Calculated properties

formula, space group, case, functional, result
ScAlN2, P3m1, "(11-20) surface, 5.0 Å film", GGA-PBE, EA 2.6 eV
boehmite (HAlO2), Cmc21, -, PBE+D3(BJ), theoretical E_g (direct) 5.548 eV
Fe4C, Pm-3m, "O substituting for C, 25% O", r2SCAN meta-GGA, D(E) averaged from about 0.4 eV below to about 0.4 eV above E_F 0.720 states/eV per atom; spin polarization near the Fermi level -52.19 %; net magnetic moment of the simulation cell (spin only) 39.84 Bohr magnetons; largest on-site spin moment 3.037 Bohr magnetons
ScAg2, -, "thin film exposing the (001) face, t ≈ 14 Å, outermost Ag atoms replaced with Au", DFT-LDA, D(E) averaged from about 0.2 eV below to about 0.2 eV above E_F 0.712 states/eV per atom